Calculated properties

Calculations on Sr2Au2Al in Fdd2 with r2SCAN meta-GGA yield a unit-cell parameter a of 11.08 angstrom, a b lattice parameter of 15.82 angstrom and a lattice parameter c of 6.100 angstrom. With r2SCAN meta-GGA, we obtain for the Pt_Au defect (site 1 of 3) in Sr2MgAu4In3 in C222 (1 in 12) a unit-cell parameter a of 6.622 angstrom, a b lattice parameter of 6.601 angstrom, a lattice parameter c of 11.28 angstrom, a mean dopant–neighbour distance over the 4 closest atoms of 2.678 angstrom and a relative change in volume per atom of -0.676 %. Calculations on Ca3Ir2Ge4 in C2/m with r2SCAN meta-GGA yield a unit-cell parameter a of 11.02 angstrom, a b lattice parameter of 4.312 angstrom, a lattice parameter c of 8.192 angstrom, a D_calc of 7.103 g/cm³, an average nearest-neighbor distance of 2.647 angstrom and a ∠(a, c) of the conventional cell of 107.2 deg. Calculations on MgRuO4 in Pnc2 with r2SCAN meta-GGA yield a unit-cell parameter a of 5.034 angstrom, a b lattice parameter of 4.493 angstrom and a lattice parameter c of 5.561 angstrom. Calculations on La5Rh2In in Fmmm with GGA-PBEsol yield a unit-cell parameter a of 11.26 angstrom, a b lattice parameter of 11.27 angstrom and a lattice parameter c of 14.01 angstrom. With r2SCAN meta-GGA, we obtain for the Sb_P defect (site 2 of 5) in a sheet of AsP5 (1 in 25) a unit-cell parameter a of 3.367 angstrom, a b lattice parameter of 14.39 angstrom, a thickness between the outermost atoms of 3.187 angstrom, a mean dopant–neighbour distance over the 3 closest atoms of 2.558 angstrom and an areal strain based on area per atom of 1.124 %. Calculations on In3Al3As4Sb2 in Cm with r2SCAN meta-GGA yield a unit-cell parameter a of 15.85 angstrom, a b lattice parameter of 4.258 angstrom and a lattice parameter c of 10.22 angstrom. Calculations on the Cd_Au defect in Pd2Au in I4/mmm (1 in 9) with r2SCAN meta-GGA yield a unit-cell parameter a of 2.821 angstrom, a lattice parameter c of 11.92 angstrom, a mean dopant–neighbour distance over the 12 closest atoms of 2.832 angstrom and a relative change in volume per atom of 0.268 %. Calculations on a thin (110)-oriented layer of MgF2 (about 10 Å thick) with GGA-PBEsol yield a unit-cell parameter a of 3.062 angstrom, a b lattice parameter of 6.560 angstrom, an average nearest-neighbor distance of 1.952 angstrom and a thickness between the outermost atoms of 9.118 angstrom. With GGA-PBEsol, we obtain for Cd substituting for Cu in PdCuSn4 in Fmmm (1 in 4) a unit-cell parameter a of 9.364 angstrom, a b lattice parameter of 9.411 angstrom, a lattice parameter c of 11.69 angstrom, a mean dopant–neighbour distance over the 10 closest atoms of 3.009 angstrom and a relative change in volume per atom of 3.070 %. With r2SCAN meta-GGA, we obtain for the S_O defect (site 2 of 2) in Ca3RuO6 in R-3 (1 in 24) a unit-cell parameter a of 9.406 angstrom, a lattice parameter c of 10.97 angstrom, a d_avg (doped site to nearest atom) of 2.349 angstrom and a relative change in volume per atom of 2.896 %. With r2SCAN meta-GGA, we obtain for the Y_In defect (6-fold site) in Ni2In3 in P-3m1 (16.7% Y) a unit-cell parameter a of 4.506 angstrom, a lattice parameter c of 5.223 angstrom, a mean dopant–neighbour distance over the 6 closest atoms of 2.716 angstrom and a relative change in volume per atom of 4.384 %.